{"compound": "cubic Si", "space_group": "No. 227", "system": "interstitial Ga at the perfect screw dislocation, Burgers vector 1/2⟨110⟩, line along ⟨110⟩, core structure: glide set, reconstructed with a double period, one defect per 15.4 Å of line", "method": "dielectric-dependent r²SCAN hybrid on r²SCAN geometries", "remark": "the same calculation in r2SCAN missed its lab check", "defect–dislocation binding energy at midgap E_F, q = 0 at the core and q = +1 in the bulk, positive for attraction [eV]": 1.55}
{"compound": "cubic BAs", "system": "C replacing As complexed with a H interstitial, charge 0, C3v symmetry, atom: the defect's H, with 1 C and 1 B as neighbours", "method": "DFT-r2SCAN", "maximum eigenvalue of the atom's 3×3 on-site Hessian block (all other atoms frozen) [eV/Å²]": 12.4, "self-force constant along the middle principal axis with the rest of the lattice frozen [eV/Å²]": 2.20, "lowest eigenvalue of the single-atom Hessian (all other atoms frozen) [eV/Å²]": 2.18, "H − D isotopic difference in harmonic zero-point vibrational energy (ZPVE) [meV]": 60}